Calculations on europium gold chloride (EuAu$_2$Cl$_8$) in I422, No. 97 with r²SCAN+rVV10 yield an E$_{form}$ of -1.16 eV per atom. With DFT (r2SCAN), we obtain for indium chromium sulfide (InCr$_2$S$_4$) in Fd$\bar{3}$m, No. 227 an E$_{form}$ of -0.93 eV per atom. With r²SCAN+rVV10, we obtain for BaCuMgTe3 in Cmcm an E$_{form}$ of -1.01 eV per atom. With DFT (r2SCAN), we obtain for Sc$_2$Mg$_2$CuAu$_2$Zn in P$\bar{4}$m2, No. 115 an E$_{form}$ of -0.53 eV per atom. Calculations on thallium chromium plutonium sulfide (Tl$_2$CrPuS$_4$) in P2/m, No. 10 with DFT (r2SCAN) yield an E$_{form}$ of -1.12 eV per atom. With DFT (r2SCAN), we obtain for KPF$_6$ in Fm$\bar{3}$m, No. 225 an E$_{form}$ of -2.99 eV per atom. As measured, KPF6 (phase not stated) has a formation enthalpy of -2350.6 kJ/mol. Calculations on the Mg-Zn-In compound Mg$_5$ZnIn$_2$ in P6$_3$/mmc, No. 194 with DFT (r2SCAN) yield an E$_{form}$ of -0.06 eV per atom. Calculations on lanthanum aluminum telluride (La$_2$AlTe) in Cmcm, No. 63 with r²SCAN+rVV10 yield an E$_{form}$ of -1.12 eV per atom. With DFT (r2SCAN), we obtain for the Ca-Al compound CaAl$_{12}$ in I4/mmm, No. 139 an E$_{form}$ of -0.04 eV per atom. With r²SCAN+U, we obtain for strontium actinium manganese oxide (Sr$_3$AcMn$_2$O$_8$) in Amm2, No. 38 an E$_{form}$ of -2.91 eV per atom. With DFT (r2SCAN), we obtain for the Ti-Rh-Sn compound Ti$_2$Rh$_3$Sn in P$\bar{3}$m1, No. 164 an E$_{form}$ of -0.75 eV per atom. With DFT (r2SCAN), we obtain for Cr2Pd9Cu in P4/mmm an E$_{form}$ of -0.12 eV per atom. Calculations on Sc$_3$SeI$_4$Br$_3$ in P3m1, No. 156 with r²SCAN+rVV10 yield an E$_{form}$ of -1.68 eV per atom. Calculations on Ba3SnP3 in Pnma with r²SCAN+rVV10 yield an E$_{form}$ of -1.08 eV per atom. Calculations on scandium tungsten molybdenum oxide (ScWMoO$_6$) in P$\bar{3}$1c, No. 163 with r²SCAN+U yield an E$_{form}$ of -2.60 eV per atom. With r²SCAN+rVV10, we obtain for Y6AlTe3Se2 in C2/m an E$_{form}$ of -1.54 eV per atom. Calculations on holmium ruthenium germanide (Ho$_3$Ru$_2$Ge$_3$) in Cmcm, No. 63 with DFT (r2SCAN) yield an E$_{form}$ of -0.86 eV per atom. Calculations on yttrium gallium silicide (Y$_2$Ga$_3$Si$_2$) in C2/m, No. 12 with DFT (r2SCAN) yield an E$_{form}$ of -0.57 eV per atom. Calculations on CsCaDyBr6 in P-31c with r²SCAN+rVV10 yield an E$_{form}$ of -2.18 eV per atom. Calculations on the V-W-Cr compound VW$_2$Cr in P4/mmm, No. 123 with DFT (r2SCAN) yield an E$_{form}$ of 0.01 eV per atom. With DFT (r2SCAN), we obtain for the Sc-Mg-Pd compound Sc$_5$MgPd$_6$ in Immm, No. 71 an E$_{form}$ of -0.88 eV per atom. With DFT (r2SCAN), we obtain for the Ir-Cu compound Ir$_3$Cu$_2$ in R$\bar{3}$m, No. 166 an E$_{form}$ of 0.07 eV per atom. With DFT (r2SCAN), we obtain for the Mg-Ti-In compound Mg$_4$TiIn$_5$ in P4/mmm, No. 123 an E$_{form}$ of -0.14 eV per atom. Calculations on Ba2AlBi2 in Ibam with r²SCAN+rVV10 yield an E$_{form}$ of -0.80 eV per atom. Calculations on ScNb5 in Cmmm with DFT (r2SCAN) yield an E$_{form}$ of 0.10 eV per atom. Calculations on Ag$_4$P$_3$Se$_4$ in P$\bar{1}$, No. 2 with DFT (r2SCAN) yield an E$_{form}$ of -0.15 eV per atom. Calculations on francium potassium lanthanum iodide (Fr$_2$KLaI$_6$) in Fm$\bar{3}$m, No. 225 with r²SCAN+rVV10 yield an E$_{form}$ of -1.71 eV per atom. With r²SCAN+rVV10, we obtain for C$_{10}$H$_{10}$Cl$_2$N$_2$ in C2/c, No. 15 an E$_{form}$ of -0.16 eV per atom. With DFT (r2SCAN), we obtain for BaSrCa2Ag4 in R-3m an E$_{form}$ of -0.22 eV per atom. Calculations on CrF$_3$·9H$_2$O in R3, No. 146 with r²SCAN+U+rVV10 yield an E$_{form}$ of -1.34 eV per atom. With DFT (r2SCAN), we obtain for magnesium nickel phosphide (MgNi$_5$P$_3$) in Cmcm, No. 63 an E$_{form}$ of -0.52 eV per atom. With DFT (r2SCAN), we obtain for the Rh-Pd-Sn compound RhPdSn$_4$ in P4/mmm, No. 123 an E$_{form}$ of -0.37 eV per atom.